ordered IrTe1.5Se1.5 (space group R-3); r2SCAN+rVV10; total magnetic moment per atom: 0.0 μ_B/atom